Calculated properties

## monoclinic GeS2O8 in C2/m, #12, P incorporated on the O sublattice (P_O) (site 2 of 3), 1/24 substitution
rVV10 results
net magnetic moment of the simulation cell (spin only): 1 μ_B
maximum atom-resolved spin moment: 0.327 μ_B

## Ti4Al3 in Cmmm, Si substituting for Al, 1 in 12
r2SCAN+rVV10 results
substitutional energy: -0.57 eV